Calculated properties

LAK on r2SCAN geometries run on amorphous Ga-Zn oxide (Ga:Zn = 1:2), Zn atom (bonded to 4 O; 3.85 Å from the defect) at an O vacancy holding one H (charge -1; as H on metal; the missing O was bonded to 4 Zn; nearest metals Zn at 1.6 Å, Zn at 1.8 Å, Zn at 1.9 Å, Zn at 2.1 Å and Zn at 2.9 Å) (remark: such values missed their lab check; a learned potential made the glass; it may ionize in a larger cell; metals trap two of the electrons, and in HSE06 such forms are almost never as stable as charge +1) finished: nuclear quadrupole coupling constant C_Q of ⁶⁷Zn = 31.4 MHz
RPBE//rev-vdW-DF2 run on the reaction HF* + O* → OH* + F* on Rh(111) (remark: a lower minimum lies just before the saddle; the top lies below the separated reactants or products) finished: E_TS − E_IS, with the reactants adsorbed separately as the initial state = 0.32 eV
transition-state theory on r2SCAN+rVV10 run on OH-terminated amorphous SiO₂ (4.1 OH nm⁻²), reaction O-H* + EtI → O-C2H5* + HI (EtI = iodoethane), cell footprint 1.45 nm², gas pressure set to 10 Pa (remark: this method missed its lab check on sticking probabilities; one patch of a glass that a learned potential made; the slab has a lower form) finished: common logarithm of the net per-site reaction rate in s⁻¹ at 150 °C, competition from other reactions ignored = -14.6, common logarithm of the net per-site reaction rate in s⁻¹ at 250 °C, competition from other reactions ignored = -11.7, common logarithm of the net per-site reaction rate in s⁻¹ at 350 °C, competition from other reactions ignored = -9.7, common logarithm of the net per-site reaction rate in s⁻¹ at 450 °C, competition from other reactions ignored = -8.2
HSE06 on r2SCAN geometries run on BP (boron monophosphide) in F-43m, #216, Frank partial bounding an extrinsic stacking fault, Burgers vector 1/3⟨111⟩, line along ⟨110⟩, fault plane (111), core structure: 5/7 ring, with every atom fourfold, dipole array with cores 16 Å apart (remark: this method missed its lab check; the cell has little or no gap, so it may not be converged; an electronic state is unsure) finished: energy of the highest occupied state above the bulk valence band maximum, taken over both cores, for a bulk band gap of 1.96 eV = 0.59 eV, lowest unoccupied level relative to the bulk VBM (over both cores, bulk band gap 1.96 eV) = 0.97 eV
LAK run on LiPt in P-6m2, r2SCAN structure finished: Sharvin conductance per unit area through the (0001) plane = 0.242 ×10¹⁵ S/m², Sharvin conductance per unit area through the (10-10) plane = 0.899 ×10¹⁵ S/m², Sharvin conductance per unit area through the (11-20) plane = 0.948 ×10¹⁵ S/m², Sharvin conductance per unit area through the (10-11) plane = 0.803 ×10¹⁵ S/m²
CCSD(T)//ωB97X-D3(BJ) run on dissociative electron attachment to gas-phase Ir(O)H yielding IrO⁻ + H (remark: not checked against measurements; some of this molecule's thresholds have a large triples correction) finished: thermochemical threshold at 0 K = 0.94 eV
ωB97M-V/C-PCM//B3LYP-D4 with no outer waters and a literature proton hydration energy run on the aqueous equilibrium [Hf(C2H5NO2)(OH)4(H2O)] ⇌ [Hf(C2H4NO2)(OH)4]⁻ + H2O + H⁺, ligand, in any protonation state: glycinate (remark: the same calculation in ωB97M-V/SMD missed its lab check) finished: −log₁₀ K_a (T = 25 °C) = 2.8
HSE06 on r2SCAN geometries run on Ti₂N (dititanium nitride) in P4₂/mnm, #136, migration of the tungsten interstitial (remark: not checked against measurements; a hybrid on so coarse a k-mesh is unreliable in a metal) finished: activation energy for migration in the [110] direction = 0.79 eV
scalar-relativistic r2SCAN run on two-atom system of uncharged Mn and Sr in free space, spin treatment: unrestricted, state: lowest found finished: N↑ − N↓ at 0.25 Å separation = 1, N↑ − N↓ at 0.3 Å separation = 1, N↑ − N↓ at 0.35 Å separation = 5, N↑ − N↓ at 0.4 Å separation = 5, N↑ − N↓ at 0.45 Å separation = 5, N↑ − N↓ at 0.5 Å separation = 1
rev-vdW-DF2 run on MoO₂Cl₂(ads) → MoO₂Cl(ads) + Cl(ads) on Mo(110) at a C₂H₅ precoverage of 3.6 nm⁻², supercell area of 1.12 nm² (remark: this method missed its lab check on clean surfaces' barriers; no saddle, and the path may rise further) finished: E_a,app along the proposed path (gas-phase reactant as reference) = -4.33 eV
CCSD(T)//PBE0-D3(BJ) run on gas-phase reaction Mo(SiH3)F5 → MoF5 + SiH3 (remark: not checked against measurements) finished: BDE_298 = 102.7 kJ/mol
rev-vdW-DF2 run on SiClI* ⟶ SiI* + Cl* at the Si-terminated (011) facet of RhSi (MnP structure type, lattice constants b < a < c) (remark: not checked against measurements) finished: reaction energy at infinite separation of the adsorbed species = 0.04 eV
rev-vdW-DF2 run on the reaction Al(N(CH3)2)* + H* → Al* + HN(CH3)2* on Al-terminated RuAl(100) (remark: this method missed its lab check) finished: E_TS − E_IS, with the reactants adsorbed separately as the initial state = 1.72 eV
r²SCAN run on amorphous InGaZnO₄ with a low mass density of 4.75 g cm⁻³, O atom (of a hydroxyl; neighbours In at 2.22 Å (which has 5 O), In at 2.27 Å (5 O), In at 2.33 Å (5 O); H at 0.980 Å; 0.98 Å from the defect) at an O vacancy holding two H (charge +2; as one H on metal and a hydroxyl; the missing O was bonded to 2 In, 1 Ga and 1 Zn; nearest metals Ga at 1.9 Å, In at 2.2 Å, In at 2.6 Å, Zn at 2.6 Å and Zn at 3.5 Å) (remark: not checked against measurements; a learned potential made the glass; without the cell's charged background, about 0.2 eV higher per unit of positive charge; with the core hole its sign may differ) finished: initial-state O 1s core-level binding energy shift relative to the O average in the defect-free film = 1.40 eV, initial-state ΔBE(O 1s) vs. the same atom without the defect = 1.96 eV
RPBE//rev-vdW-DF2 run on the reaction SiCl2N(CH3)2* → N(CH3)2* + SiCl2* on Si-terminated C54-TiSi2(111) finished: intrinsic activation energy of the surface step, from the adsorbed reactant = 0.56 eV
PBE0-D3(BJ) run on gas-phase reaction SiHMe3 + HF → SiMe3F + H2 finished: ΔH(298 K) of reaction = -131.3 kJ/mol, reaction entropy at a temperature of 298 K and a pressure of 1 bar = -22 J/(mol K)
r2SCAN on HSE06 geometries run on wurtzite AlN in P63mc, vacancy of N, charge +2, spin 1/2, about C3v symmetry, nucleus: N with 4 Al at 1.83 to 1.92 Å, 1.83 Å from the atom with the most spin, mean of 6 alike finished: ¹⁴N nuclear quadrupole coupling constant = 0.44 MHz, Voronoi spin population of the atom = 0.020 electrons
PBE0-D3(BJ)//ωB97X-D3(BJ) run on gaseous Si(O)HBr, name: bromohydridooxosilicon finished: first vertical ionization energy = 10.82 eV
rev-vdW-DF2 run on CH₃NC(CH₂)NCH₃ on Si-terminated NiSi₂(111) finished: closest C(ads)–Si(surf) contact = 2.03 Å, closest N(ads)–Si(surf) contact = 1.84 Å, d(C–C) in the adsorbate = 1.46 Å, longest intra-adsorbate C-N bond length = 1.48 Å
RPBE//rev-vdW-DF2 run on RuF₅* dissociation to RuF₄* + F* at the (0001) surface of ruthenium finished: intrinsic activation energy of the surface step, from the adsorbed reactant = 0.26 eV, E_a,app (from the gas-phase reactant) = -2.56 eV
RPBE on r2SCAN+rVV10 geometries run on shorted Hf₀.₅Zr₀.₅O₂-based FeCAP (Pca21 phase, (001) orientation) with CoSi₂(001) electrodes terminated by silicon, 8 cation planes thick, ordered alloy, fluorite-type CoSi2 strained to fit the film, abrupt single-domain model, polarization counted from cubic fluorite, with 1 O removed for each outermost cation at its top interface, polarized toward the top interface (remark: not checked against measurements; the electrode is strained by up to 5.1%; includes any change in the interface's reconstruction) finished: uncorrected reaction energy for oxygen loss from the stoichiometric interface, referred to O₂ at 0 K = 3.86 eV per O removed
HSE06 (relaxed in HSE06) run on N_O in amorphous In-Ga-Zn-O (In:Ga:Zn = 2:1:3), O site originally coordinated by two Zn (1.85, 2.10 Å) and one In (2.15 Å), Fermi level at the CBM, referenced to ½N₂ and ½O₂ (remark: a learned potential made the glass; not checked against measurements, and a related check on crystals missed; one site in one model) finished: defect formation energy E^f[X^q] for q = +1 = 4.86 eV, defect formation energy E^f[X^q] for q = 0 = 4.58 eV, defect formation energy E^f[X^q] for q = -1 = 3.81 eV
PBEsol run on (111)-oriented rock-salt MgO/BeO superlattice, single C2/m domain at 0 K, 5 then 1 cation planes repeated, cell clamped at its stress-free dimensions, pseudocubic axes c ≥ b ≥ a (remark: not checked against measurements; r2SCAN+rVV10 misses the rise in permittivity seen in real (Be,Mg)O films) finished: smallest principal value of the zero-frequency dielectric tensor = 8.78, middle principal value of the diagonalised static permittivity tensor = 10.3, static relative permittivity ε_r (maximum principal value) = 11.4
r2SCAN+rVV10 run on bare Ir(111), Pt atom (in C9H15Pt; bonded to 8 C) of the adsorbed product of the step Pt(MeCp)Me3 → C9H15Pt* + H* (Pt(MeCp)Me3 dissociates at a C-H bond of the ring's methyl), coverage 0.98 per nm² (remark: the product may have lower forms) finished: min. Pt-C bond distance = 2.04 Å, largest bonded Pt–C distance = 2.50 Å, perpendicular height above the outermost heavy atom of the adsorbate-free substrate = 4.5 Å
HSE06 run on O vacancy near the o-Hf₀.₅Zr₀.₅O₂(100)/a-SiO₂ interface, 0.6 Å into the amorphous SiO2 from interface 1, total charge 0, reaction: among the atoms of the O vacancy + H2, a step that breaks Zr-H, Hf-H and Si-H and forms Zr-H, Hf-H and Si-H (remark: one path at one site in one model; a more direct path may be much lower; not checked against measurements) finished: activation barrier in the forward direction = 1.70 eV, backward barrier = 1.70 eV
HSE06 on r2SCAN geometries run on amorphous Ga-Zn oxide (Ga:Zn = 5:1), Ga atom (neighbours O at 1.86, 1.91 and 1.91 Å; H at 1.95 Å; nearest metal Ga at 2.96 Å; 1.69 Å from the defect) with the most spin in its sphere at an O vacancy holding one H (charge 0; as H on metal; the missing O was bonded to 3 Ga; nearest metals Ga at 1.7 Å, Ga at 2.2 Å, Ga at 2.3 Å, Zn at 3.2 Å and Ga at 3.5 Å) (remark: a learned potential made the glass; this form is never the stable one in HSE06) finished: s contribution to the local spin moment in the PAW sphere = 0.144 electrons, p-projected spin density integrated over the atomic PAW sphere = 0.097 electrons, d component of the site-projected spin magnetisation (PAW sphere) = 0.006 electrons
B2GP-PLYP-D3(BJ)//ωB97X-D3(BJ) run on the gas-phase ion-pair formation e⁻ + BH2(OSiMe3) → BH(OSiMe3)⁺ + H⁻ + e⁻ (remark: not checked against measurements) finished: thermochemical threshold at 0 K = 9.32 eV
HSE06 on r2SCAN+rVV10 geometries run on polar orthorhombic (Pca21) HfO2 with Sc on 6.25% of the cation sites and compensating vacancies on 1.56% of the O sites, (001) film at -3% biaxial strain, one quasi-random Hf30Sc2O63 cell (remark: not checked against measurements) finished: calculated electronic band gap (counting any defect levels) = 4.98 eV
r2SCAN-D4//ωB97X-D3(BJ) run on vapor-phase elimination of atomic F from CF₂ to give CF (remark: not checked against measurements) finished: bond dissociation energy (BDE) at 0 K = 5.28 eV
harmonic free energies on RPBE//rev-vdW-DF2 run on layer of adsorbed O atoms on Ni/Si-terminated NiSi(010) (lattice parameters b < a < c), supercell area of 1.16 nm² (remark: not checked against measurements; rough, and ignores reactions; a lower bound, as no denser layer was counted) finished: equilibrium adsorbate coverage at 200 °C, p(O₂) = 10 Pa = 17.3 per nm², equilibrium adsorbate coverage at 300 °C, p(O₂) = 10 Pa = 17.3 per nm², equilibrium adsorbate coverage at 400 °C, p(O₂) = 10 Pa = 17.3 per nm²
B2GP-PLYP-D3(BJ)//ωB97X-D3(BJ) run on gas-phase ion-pair formation e⁻ + GeMe3(OiPr) → GeMe3⁻ + OiPr⁺ (rearranged) + e⁻ (remark: not checked against measurements) finished: thermochemical threshold at 0 K = 8.58 eV
rev-vdW-DF2 run on Al in place of one Ti atom 3.8 Å below the Si/Ti-terminated Ti5Si3(0001) surface (remark: this method missed its lab check on pure metals; not fully relaxed) finished: ΔE_sub (Al from Al(s), Ti to Ti(s)) = 1.05 eV